First-principles data

* NiWTi2 in No. 123, (110) facet, t_film = 6.6 Å: EAM (force field) surface energy 1.8 J/m2
* stannite SnCdCu2Se4 in No. 121, Pd replacing Sn, 1/4 substitution: GGA-PBEsol computed gap between the highest occupied and lowest unoccupied levels 0.000 eV
* ThNa2Rb2O4 in No. 12, Pb replacing Na, 1/6 substitution: r²SCAN+rVV10 total spin magnetic moment of the cell 1 Bohr magnetons, highest spin moment of any atom 0.026 Bohr magnetons
* ordered CdS0.75Te0.25 in No. 160, (11-20) facet, t_film = 4.2 Å: HISS+SOC conduction band minimum below the vacuum level 3.3 eV